Calculated properties

| crystal | space group | case | theory | remark | result | experiment |
|---|---|---|---|---|---|---|
| Co2NiCu2 (0 0 1) surface | Immm | d_slab = 12.4 Å | r2SCAN | doubtful: it includes the strain energy of another functional's geometry | surface energy 2.77 J/m² | - |
| AuInSn | R-3m | - | r2SCAN | - | density of states within about 0.2 eV of the Fermi level 0.339 states/eV per atom | - |
| Si6C5Ge | P1 | Va_C^0 center (site 1 of 5), 24-atom supercell, referenced to the pure elements | PBEsol | - | formation energy 1.00 eV | - |
| Y2ZrSiO7 | Cm | - | HSE06@PBE | - | calculated band gap 6.43 eV | - |
| CoNiSi4 (1 0 0) surface | C2/m | d_slab = 6.2 Å | r2SCAN | doubtful | density of states within about 0.2 eV of the Fermi level 0.223 states/eV per atom | - |
| Hf2ZrSSe5 | P3m1 | In_Hf center (site 1 of 2), on 1 of 14 sublattice sites | BLYP | - | calculated widest gap near the Fermi level 0.232 eV; calculated gap between filled and empty levels 0.000 eV | - |
| ordered Hf0.25Ti0.5Zr0.25S2 | P2/m | Hf_Ti^0 center (site 1 of 2), 24-atom supercell, referenced to the pure elements | PBE+D3(BJ) | - | formation energy -0.87 eV | - |
| ordered PbTe0.25S0.75 | Pm-3m | - | LDA | - | volume 27.0 Å³ per atom | - |
| wurtzite aluminium nitride (10-10) surface | P6_3mc | d_slab = 5.4 Å | HSE06@PBE | - | electron affinity 2.83 eV | AlN (wurtzite, P63mc): electron affinity 1.9 eV (298 K) |
| Hf3TiO8 | Immm | (001) surface, 10.1 Å film | optB88-vdW | - | electron affinity 5.44 eV | - |
| ordered Cd0.5Mg0.5S0.5Te0.5 (11-20) surface | P3m1 | d_slab = 8.6 Å | LDA | - | electron affinity 4.26 eV | - |
| CdZn6O7 | C2/m | - | MACE-MPA-0 (machine-learned potential) | - | formation energy -1.37 eV per atom | - |